First-principles data

crystal  system  method  remark  minimum bond distance r$_{min}$(Co–Co) [Å]  longest Co-Co bond distance [Å]  Co(surface)-C(adsorbate) bond distance [Å]  Co(surface)-W(adsorbate) bond distance [Å]
pristine Co(0001)  surface Co atom (bonded to 9 Co, and to C and W of the adsorbate; level with the adsorbate-free surface's top heavy atom; one of 2 alike) beside reacted W(CO)6 (split into C5O5W (on Co) and CO (on Co)), coverage 1.19 per nm²  r2SCAN+rVV10  other products may be lower  2.39  2.58  1.95  2.52